RPBE gives MgLaHg2 (No. 225) ([110] axis strained uniaxially by +2%) a N(E) within ~0.2 eV of E_F of 0.492 states/eV per atom and an average Fermi velocity of 7.162 10⁵ m/s. SCAN gives ZrWN2 (No. 166) (fixed ZrTiN2 cell) a N(E) within ~0.2 eV of E_F of 0.423 states/eV per atom and an average Fermi velocity of 6.629 10⁵ m/s. LDA predicts that ZnNSe3 (No. 12) (at 4.5 gigapascals) has a N(E) within ~0.2 eV of E_F of 0.244 states/eV per atom. GFN1-xTB (tight binding) predicts that SnGe7 (No. 146) (+1.2% (0001) biaxial strain) has a N(E) within ~0.2 eV of E_F of 0.376 states/eV per atom, a strain energy E_s of 2.273 meV per atom and a mean biaxial stress (tension positive) of 1.145 GPa. PBE gives NiAs-type CrSb (No. 194) a N(E) within ~0.2 eV of E_F of 0.525 states/eV per atom, an average Fermi velocity of 4.975 10⁵ m/s, a spin polarisation near the Fermi level of 26.32 % and a maximum spin magnetic moment on a single atom of 3.214 μ_B. Measurements on CrSb (P63/mmc) find an ordered moment of 2.7 μB (B8_1 (NiAs type), for Cr, given as 2S, below Neel point, neutron diffraction). PBE gives TaW2 (No. 69) a N(E) within ~0.2 eV of E_F of 0.464 states/eV per atom and an average Fermi velocity of 7.505 10⁵ m/s. MS2 predicts that Si5C3 (No. 8) (-2.4% (001) biaxial strain) has a N(E) within ~0.2 eV of E_F of 0.109 states/eV per atom. PBE gives MnSnBi (Fmmm) (-2.25% biaxial strain in the (010) plane) a N(E) within ~0.2 eV of E_F of 0.594 states/eV per atom, a spin polarisation near the Fermi level of -13.56 %, a maximum spin magnetic moment on a single atom of 3.122 μ_B, a strain energy E_s of 8.423 meV per atom and a mean biaxial stress (tension positive) of -2.567 GPa.